First-principles data

Task: estimate the RPBE ΔSCF on r²SCAN+rVV10 geometries result for a surface Ni atom (bonded to 4 Si, and to I of the adsorbate; 0.1 Å above the adsorbate-free surface's top heavy atom; one of 2 alike) beside intact adsorbed SiI4 on clean NiSi(010) surface (indexed in Pnma with b as the shortest axis) (adsorbed at a surface density of 0.89 × 10¹⁴ per cm²) (remark: its lab check passed, but had no case like this; the thin slab distorts; the surface is metastable, as it has a lower form; partly dissociated, with a bond stretched by over 18%; at best metastable, as a reacted form is lower).
Answer: binding energy offset of the nickel 2p3/2 photoemission peak from the substrate's own peak -0.72 eV